First-principles data

Crystal & Space group & Theory & Magnetization M [Bohr magnetons per atom] \\
\hline
Na2C2 & Immm & DFT-r2SCAN & 0.00 \\
trigonal SnAg$_2$Te$_2$ & P$\bar{3}$m1 & r²SCAN+rVV10 & 0.00 \\
orthorhombic Cs$_4$AsI & Pmc2$_1$ & r²SCAN+rVV10 & 0.00 \\
orthorhombic sodium trifluoroberyllate (NaBeF$_3$) & Pbcm & r²SCAN+rVV10 & 0.00 \\
tetragonal GaPd$_3$ & I4/mmm & DFT-PBE & 0.00 \\
CrSCl & Pnma & DFT-PBE & 0.00 \\
orthorhombic RbSb$_2$O$_3$Br & Fmm2 & DFT-r2SCAN & 0.00 \\
monoclinic PdNiNa$_4$P$_4$ & C2/m & DFT-r2SCAN & 0.00 \\
tetragonal Os$_2$SiB$_2$ & I4/mmm & DFT-r2SCAN & 0.00 \\
orthorhombic Sn$_2$Mn$_3$Sb & Cmcm & DFT-r2SCAN & 1.69 \\
Zr2MnFe3 & P63/mmc & DFT-r2SCAN & 1.22 \\
rhombohedral Na$_8$O$_9$P$_2$ & R$\bar{3}$ & DFT-r2SCAN & 0.00 \\
tetragonal lanthanum arsenate (LaAsO$_4$) & I4$_1$/a & DFT-r2SCAN & 0.00 \\
Mn5Rh4Te5 & I-4 & DFT-r2SCAN & 1.52 \\
hexagonal BiTlF$_6$ & P$\bar{6}$ & DFT-r2SCAN & 0.00 \\
rhombohedral TaCrCo$_2$O$_6$ & R3 & r²SCAN+U & 0.30 \\